DFT results

Compound; Space group; System; Theory; Remark; Result
Ba2 Sb2 Te5; P212121, no. 19; spin-paired calculation; HSEsol; -; "calculated smallest direct gap 1.31 eV; density 6.03 g/cm³"
Cu2SnO5; P21/c; -; r²SCAN+rVV10; -; calculated energy band gap 0.71 eV
hexagonal perovskite Ba5Ta4O15; -; -; HSE06; -; "decomposition energy per O2 released 9.35 eV per molecule; mass loss as O2 in the first decomposition step 3.6 %"
MoGe2; Pnma; -; r2SCAN; -; "G-modulus 125 GPa; E 301 GPa"
BaLaTiNbO6; P-43m; -; r2SCAN; -; magnetic moment per atom 0.00 Bohr magnetons per atom
Ba4As2Te; Pnma; -; a photovoltaic cell's simulation (drift-diffusion, with HSE06's gap and AMSET on r²SCAN's bands); -; "laser power converter efficiency at a wavelength of 638 nm 36.2 %; J–V curve fill factor at a laser wavelength of 638 nm 75 %; short-circuit responsivity under a 638 nm laser 401 mA/W; open-circuit photovoltage under laser excitation at 638 nm 1.20 V"
Ag1 Ir2 O6 Sc1; P-1, no. 2; -; r2SCAN; -; magnetic moment per atom 0.00 Bohr magnetons per atom
Ti3Ta3Mn6Ge2Si4; P-62m; double counting: fixed, bands: r2scan, kelvin: 600; r²SCAN+DMFT at 600 K with a fixed double counting; -; percentage of magnetic-ion-derived states at the poorer edge of the DMFT gap Eg, reported as 0 if Eg is zero or set by a wide band 0.00 %
Si1 Sn2 Te6; Cm, no. 8; -; r²SCAN+rVV10; -; magnetic moment per atom 0.00 Bohr magnetons per atom
Zn4InP5; P-1; -; r²SCAN+rVV10; -; formation enthalpy -0.25 eV/atom
O5 Sb2 Sn2; P21/c, no. 14; -; r²SCAN+rVV10; -; formation enthalpy -1.51 eV/atom
Nd2TiVO6; P2/c; -; r2SCAN; -; atomic volume 12.0 Å^3/atom
Co2O2(TeO3); C2/c; -; r²SCAN+rVV10; -; "density 6.02 g/cm³; cohesive energy 4.55 eV/atom"
Co2 O8 Si3; I212121, no. 24; -; r2SCAN; -; "highest magnetic moment on any atom 2.37 Bohr magnetons; magnetisation μ0M 0.00 T; energy change from FM to the most stable non-FM ordering -74 meV per magnetic atom"
Bi1 Ir1 O6 Rh2; Cmmm, no. 65; -; r2SCAN; -; bulk modulus 216 GPa
Er1 O6 Se1 Y1; P212121, no. 19; -; r²SCAN+rVV10; -; atomic volume 12.1 Å^3/atom
N3 Ti1 W1; R32, no. 155; -; r2SCAN; -; atomic volume 10.7 Å^3/atom
Mn3 Mo2 Si1; P63/mmc, no. 194; -; r2SCAN; -; "highest magnetic moment on any atom 2.45 Bohr magnetons; magnetisation μ0M 0.00 T; abs((N_↑ − N_↓)/(N_↑ + N_↓)) at EF 0.00 %; energy change from FM to the most stable non-FM ordering -52 meV per magnetic atom"
Hf4 La1 Mo2; Pm, no. 6; -; r2SCAN; -; magnetic moment per atom 0.01 Bohr magnetons per atom
Cu2 Mn1 O6 Ti1; P1, no. 1; -; r²SCAN+U; -; atomic volume 10.1 Å^3/atom
Sr4MnO6; R-3c; -; r²SCAN+U; -; magnetic moment per atom 0.00 Bohr magnetons per atom
Ag1 Ga1 Sn7; P-43m, no. 215; -; r²SCAN+rVV10; -; magnetic moment per atom 0.00 Bohr magnetons per atom
Co1 Ir1 Pt2 Te6; R3m, no. 160; -; r²SCAN+rVV10; -; "density 10.06 g/cm³; energy above the convex hull of competing phases 103 meV per atom; cohesive energy 4.26 eV/atom; D(EF) 0.56 per eV per atom"
Bi1 O7 Os1 W1; P21, no. 4; -; HSE06; the magnetic order is undecided; magnetic moment per atom 0.00 Bohr magnetons per atom